[PBEsol] CoAl (No. 221), in uniaxial strain normal to (100), lateral lattice held: tensile stress (true) at 18% extension = 27.3 GPa, tensile stress (true) at 21% extension = 29.1 GPa, tensile stress (true) at 24% extension = 30.7 GPa, tensile stress (true) at 27% extension = 32.3 GPa